Computed values

## TlZnInI₂Br₄ (C2)
GGA-PBEsol results
mean electron effective mass: 0.83 m_e

## Mg₂Cd₃ZnSe₆ (C222)
DFT-LDA results
mean electron effective mass: 0.10 m_e

## CTAS (Ca₃Al₃Si₂TaO₁₄)
DFT-LDA results
mean electron effective mass: 1.58 m_e

## LiCu₂VS₃Se (Cm)
AM05 results
mean electron effective mass: 2.74 m_e